Computed values

r2SCAN+rVV10 gives tetragonal Au3 Ba2 Bi4 Zn1 [P-4m2] a plasma energy of 3.52 eV, a r.m.s. Fermi speed of 7.57 ×10⁵ m/s, a bulk resistivity × electron mean free path of 33.2 ×10⁻¹⁶ Ω m², an ω_p,min of 1.35 eV, a ħω_p (max) of 4.20 eV and a ρ × λ (best axis) of 24.0 ×10⁻¹⁶ Ω m².